First-principles data

* Sr on AlSb(110): r2SCAN with HSE06 band edges (remark: this method failed a lab check: a barrier's change between two contacts on one III–V crystal; this method failed a lab check: a barrier's change between two nitrides or other such compounds on Si or Ge) electron barrier 0.67 eV, hole barrier 0.90 eV
* YGa6 on GaAs(110): r2SCAN with HSE06 band edges (remark: this method failed its lab check) electron barrier 0.42 eV, hole barrier 0.80 eV